First-principles data

* NiAl5 (I4/mcm): SevenNet-l3i5 (machine-learned potential) c44 28.46 GPa, polycrystalline Poisson's ratio ν (Hill average) 0.360, longitudinal sound velocity v_l (polycrystalline) 6.356 km/s, polycrystalline transverse sound velocity 2.969 km/s, θ_D from elastic constants 397.9 K
* InAl3AsP3 (Amm2): HISS+SOC calculated E_g (direct) 2.024 eV
* Ag2Cu2TiTe4 (I-42m): r²SCAN0 atomic volume 27 A^3/atom
* ordered AlAs0.25Sb0.75 (Pmm2): PET-OMat-S (machine-learned potential) atomic volume 28 A^3/atom